Calculated properties

tetragonal Mo3HfCN3 (space group No. 99) by r²SCAN → average DOS within approximately ±0.2 eV of the Fermi level 0.590 states/eV per atom
rhombohedral Ti2Pt2GeSi (space group No. 160), -3% (0001) biaxial strain, out-of-plane dimension fixed by DSH+SOC → calculated min. direct gap 1.972 eV
triclinic AuInTe2 (space group No. 1), (001) plane strained biaxially by +0.8% by HSE → calculated E_gap 1.6 eV
tetragonal MnSnN2 (space group No. 122), cell parameters taken from ZnSnN2 by r²SCAN (remark: without LO-TO splitting) → highest Γ-point phonon frequency 675 cm^-1